am-Al₂O₃ with a surface OH concentration of 7.2 per nm², Al atom (bonded to 3 N, and to O of the surface) of intact adsorbed Al(NMe2)3, coverage = 0.90/nm2 by HSE06 ΔSCF on r2SCAN+rVV10 geometries (remark: its lab check passed, but had no case like this; one small patch, and a learned potential made the glass; the surface is metastable, as it has a lower form; its calibration, in a metal, may not carry over; at best metastable, as a reacted form is lower; a bond of the surface opens) => Al 2p3/2 XPS binding energy referred to the vacuum level of the surface before adsorption and calibrated to a single measured peak 78.85 eV
amorphous SiO2 with 4.1 OH per nm², Al atom (bonded to O and 2 C, and to O of the surface) of intact adsorbed AlMe2(OiPr), coverage 0.69 per nm² by PBEsol ΔSCF on r2SCAN+rVV10 geometries (remark: its lab check passed, but had no case like this; one small patch, and a learned potential made the glass; the surface is metastable, as it has a lower form; its calibration, in a metal, may not carry over; at best metastable, as a reacted form is lower) => Al 2p3/2 XPS binding energy referred to the vacuum level of the surface before adsorption and calibrated to a single measured peak 79.04 eV